Calculated properties

Compound; Symmetry; System; Method; Remark; Formation energy [eV]
Sn2Ge3Si3; Pm; v_{Ge}⁰ defect (next to 2 Ge and 2 Si), 32-atom cell, from the pure elements; WC; doubtful: it includes the strain energy of another functional's geometry; 0.95
rutile HfO2; P42/mnm; neutral O vacancy, 24-atom cell, O-rich; DFT-PBE; doubtful: it includes the strain energy of another functional's geometry; 6.95
HfZrS3Te; -; v_{Zr}⁰ defect in a sheet, 36-atom cell, from the pure elements; DFT (r2SCAN); -; 6.46
NaMg4Sc; F-43m; Mg_{Sc}⁰ defect, 24-atom cell, from the pure elements; DFT-PBEsol; -; -0.35
Y2TaNbO8; C2; v_{O}⁰ defect (site 1 of 4), 24-atom cell, from the pure elements; SCAN; doubtful: it includes the strain energy of another functional's geometry; 6.08
zirconium ditelluride; P-3m1; Zr_{i}⁰ defect, under -0.75% of biaxial strain in the (0001) plane, 27-atom cell, Zr-rich; PBE+D3(BJ); -; -0.87
RuAl2B6; R-3m; B_{Al}⁰ defect, 36-atom cell, from the pure elements; MACE-MPA-0 (machine-learned potential); -; 1.75
Pb5Se4Te; C2/m; Se_{Pb}⁰ defect (site 1 of 3), 30-atom cell, from the pure elements; DFT (LDA); -; 1.99
Ba2SnTiO6; Amm2; Ti_{i}⁰ defect, 30-atom cell, from the pure elements; DFT (r2SCAN); doubtful: it includes the strain energy of another functional's geometry; 4.16
KLaAl8; C2/m; neutral Al vacancy (site 3 of 4), 30-atom cell, from the pure elements; DFT-PBEsol; doubtful: it includes the strain energy of another functional's geometry; 0.90
InAlBN3; Cm; v_{N}⁰ defect (site 5 of 6), 36-atom cell, from the pure elements; DFT-PBEsol; -; 3.85
SiGe5N8; Cc; v_{Ge}⁰ defect (site 3 of 5), 28-atom cell, from the pure elements; DFT-PBEsol; -; 9.45
InGaN2; P3m1; v_{Ga}⁰ defect, under -1% of biaxial strain in the (0001) plane (on the ordered crystal's own axes), 36-atom cell, from the pure elements; DFT-PBE; -; 6.67
calcite-type gallium borate; -; v_{B}⁰ defect, 40-atom cell, from the pure elements; DFT (LDA); doubtful: it includes the strain energy of another functional's geometry; 11.22
KFeSe2; C2/c; v_{Fe}⁰ defect, 32-atom cell, from the pure elements; DFT-PBEsol; -; 2.15
W2S3Se; P3m1; H_{i}⁰ defect, 24-atom cell, from the pure elements; PBE+D3(BJ); -; 1.31